Crystal, Space group, Method, Result
PdAu2, C2/m, r²SCAN, imaginary part of the interband dielectric function at 3 eV 11; imaginary part of the interband dielectric function at 5 eV 4.9
SrAgSn2, Cmcm, r²SCAN, imaginary part of the interband dielectric function at 0.5 eV 25; imaginary part of the interband dielectric function at 0.75 eV 18; imaginary part of the interband dielectric function at 1 eV 21; imaginary part of the interband dielectric function at 1.25 eV 15; imaginary part of the interband dielectric function at 1.5 eV 13; imaginary part of the interband dielectric function at 2 eV 12
Ti5CSb3, P63/mcm, r²SCAN, imaginary part of the interband dielectric function at 3 eV 13; imaginary part of the interband dielectric function at 5 eV 11
Ra4Au, Pm-3m, r²SCAN, imaginary part of the interband dielectric function at 0.5 eV 41; imaginary part of the interband dielectric function at 0.75 eV 39; imaginary part of the interband dielectric function at 1 eV 19; imaginary part of the interband dielectric function at 1.25 eV 21; imaginary part of the interband dielectric function at 1.5 eV 18; imaginary part of the interband dielectric function at 2 eV 10
Ag3ThBr2Cl6, C2/m, r²SCAN+rVV10, imaginary part of the interband dielectric function at 3 eV 0.42; imaginary part of the interband dielectric function at 5 eV 1.8
Y3Mg3PtZn2, P-62m, r²SCAN, imaginary part of the interband dielectric function at 3 eV 7.7; imaginary part of the interband dielectric function at 5 eV 8.0
La6Ge2Se3S, C2/m, r²SCAN+rVV10, imaginary part of the interband dielectric function at 3 eV 6.2; imaginary part of the interband dielectric function at 5 eV 7.4
Ag2InSnTe4, I-42m, r²SCAN+rVV10, imaginary part of the interband dielectric function at 3 eV 6.3; imaginary part of the interband dielectric function at 5 eV 9.7
LaRhSi2, P21/m, r²SCAN, imaginary part of the interband dielectric function at 0.5 eV 46; imaginary part of the interband dielectric function at 0.75 eV 32; imaginary part of the interband dielectric function at 1 eV 26; imaginary part of the interband dielectric function at 1.25 eV 21; imaginary part of the interband dielectric function at 1.5 eV 19; imaginary part of the interband dielectric function at 2 eV 16
La4AuSe2S, P2/m, r²SCAN+rVV10, imaginary part of the interband dielectric function at 0.5 eV 41; imaginary part of the interband dielectric function at 0.75 eV 32; imaginary part of the interband dielectric function at 1 eV 26; imaginary part of the interband dielectric function at 1.25 eV 18; imaginary part of the interband dielectric function at 1.5 eV 13; imaginary part of the interband dielectric function at 2 eV 4.3
SrPd4Zn8, I4/mmm, r²SCAN, imaginary part of the interband dielectric function at 3 eV 8.1; imaginary part of the interband dielectric function at 5 eV 4.6
BaAu2InGe, P4/nmm, r²SCAN, imaginary part of the interband dielectric function at 3 eV 10; imaginary part of the interband dielectric function at 5 eV 6.7
Ba2AgIn, P4/mmm, r²SCAN, imaginary part of the interband dielectric function at 3 eV 5.4; imaginary part of the interband dielectric function at 5 eV 4.2
TiRh2Pd, P4/mmm, r²SCAN, imaginary part of the interband dielectric function at 3 eV 27; imaginary part of the interband dielectric function at 5 eV 6.3
Sr2IrPd3Sn4, P-4m2, r²SCAN, imaginary part of the interband dielectric function at 3 eV 5.0; imaginary part of the interband dielectric function at 5 eV 6.7
RbKHg2As2, P-3m1, r²SCAN+rVV10, imaginary part of the interband dielectric function at 0.5 eV 12; imaginary part of the interband dielectric function at 0.75 eV 8.2; imaginary part of the interband dielectric function at 1 eV 7.7; imaginary part of the interband dielectric function at 1.25 eV 7.1; imaginary part of the interband dielectric function at 1.5 eV 5.6; imaginary part of the interband dielectric function at 2 eV 4.8
Y3Au2Ga9, Immm, r²SCAN, imaginary part of the interband dielectric function at 0.5 eV 64; imaginary part of the interband dielectric function at 0.75 eV 45; imaginary part of the interband dielectric function at 1 eV 34; imaginary part of the interband dielectric function at 1.25 eV 33; imaginary part of the interband dielectric function at 1.5 eV 29; imaginary part of the interband dielectric function at 2 eV 31
ScRhAl, Pnma, r²SCAN, imaginary part of the interband dielectric function at 3 eV 14; imaginary part of the interband dielectric function at 5 eV 7.4
CuIn5, I4/mcm, r²SCAN, imaginary part of the interband dielectric function at 3 eV 6.2; imaginary part of the interband dielectric function at 5 eV 2.1
inverse Heusler Mn2CoSi, F-43m, r²SCAN, imaginary part of the interband dielectric function at 0.5 eV 18; imaginary part of the interband dielectric function at 0.75 eV 10; imaginary part of the interband dielectric function at 1 eV 14; imaginary part of the interband dielectric function at 1.25 eV 18; imaginary part of the interband dielectric function at 1.5 eV 16; imaginary part of the interband dielectric function at 2 eV 19
Y2IrAuIn4, Amm2, r²SCAN, imaginary part of the interband dielectric function at 3 eV 15; imaginary part of the interband dielectric function at 5 eV 7.2
Zr2PdPt9, P4/mmm, r²SCAN, imaginary part of the interband dielectric function at 3 eV 19; imaginary part of the interband dielectric function at 5 eV 9.1
Fe5Al3, Im-3m, r²SCAN, imaginary part of the interband dielectric function at 3 eV 13; imaginary part of the interband dielectric function at 5 eV 6.2
A15 V3Ga, Pm-3n, r²SCAN, imaginary part of the interband dielectric function at 3 eV 20; imaginary part of the interband dielectric function at 5 eV 10
La5CuGa4, P4/mmm, r²SCAN, imaginary part of the interband dielectric function at 0.5 eV 39; imaginary part of the interband dielectric function at 0.75 eV 40; imaginary part of the interband dielectric function at 1 eV 44; imaginary part of the interband dielectric function at 1.25 eV 42; imaginary part of the interband dielectric function at 1.5 eV 33; imaginary part of the interband dielectric function at 2 eV 24
YbFe2P2, I4/mmm, r²SCAN, imaginary part of the interband dielectric function at 3 eV 9.0; imaginary part of the interband dielectric function at 5 eV 9.6
W2O4(PO4), P212121, r²SCAN+U, imaginary part of the interband dielectric function at 3 eV 0.36; imaginary part of the interband dielectric function at 5 eV 5.5
MgIn5Sn, P4/mmm, r²SCAN, imaginary part of the interband dielectric function at 3 eV 6.5; imaginary part of the interband dielectric function at 5 eV 1.5
LaAu4Al4, P42/nmc, r²SCAN, imaginary part of the interband dielectric function at 3 eV 12; imaginary part of the interband dielectric function at 5 eV 5.5
Ca2MgIr2, Immm, r²SCAN, imaginary part of the interband dielectric function at 3 eV 9.0; imaginary part of the interband dielectric function at 5 eV 4.9
Y2Pd4GaSn3, P-4m2, r²SCAN, imaginary part of the interband dielectric function at 3 eV 8.1; imaginary part of the interband dielectric function at 5 eV 6.2
CaIrGaAl, Cmc21, r²SCAN, imaginary part of the interband dielectric function at 0.5 eV 47; imaginary part of the interband dielectric function at 0.75 eV 31; imaginary part of the interband dielectric function at 1 eV 25; imaginary part of the interband dielectric function at 1.25 eV 21; imaginary part of the interband dielectric function at 1.5 eV 20; imaginary part of the interband dielectric function at 2 eV 10